The band of the torsion of CH3 bonded to N (4 modes per cell) at the reacting site after the step Ti(NMe2)4 → Ti(NMe2)3* + NMe2* on (2×2)-O/Ru(0001), 0.25 ML in hcp hollow sites (1.0 nm² surface cell) was studied in r2SCAN+rVV10 (remark: such values missed their lab check in r2SCAN+rVV10; the product may have lower forms), where its intensity-weighted mean harmonic frequency equals 357 cm⁻¹ and its harmonic frequency ω of the deuterated analog (D for H) equals 291 cm⁻¹.

An ordered monolayer of the amine C18H39N (R-NH2 → RNH2*, R = octadecyl) on uncoated NiAl(110) substrate was studied in rev-vdW-DF2 (remark: not checked against measurements; a small difference, which magnifies errors), where its ΔE per added molecule (3.46 → 4.33 molecules/nm², ΔE < 0 favorable) equals -2.3 eV.